DFT results

Formula, System, Theory, Remark, Result
α-quartz SiO2(0001) with 9.7 F per nm², "etch step (*O)2SiF2 + CF4(g) → (*O)SiF3 + *OCF3 (CF4 breaking the Si-O back bond), 1.44 nm² cell", RPBE//r2SCAN+rVV10, not checked against measurements, adsorption energy E_ads before reaction (negative = exothermic) 0.14 eV; reaction energy from separated reactants to product 2.81 eV; energy change on forming the product from the separated reactants at the most favourable site identified 2.34 eV
H-terminated Si(111) (one H per surface Si atom), "etch step (*Si)GeHF2 + HF(g) → *SiH + GeHF3(g) (HF breaking the last Ge-Si back bond), 1.15 nm² cell", rev-vdW-DF2//r2SCAN+rVV10, not checked against measurements, adsorption energy E_ads before reaction (negative = exothermic) -0.34 eV; ΔE (separated reactants → separated products) 0.02 eV; energy change on forming the adsorbed products from the separated reactants -0.14 eV; desorption energy E_des of the volatile product 0.16 eV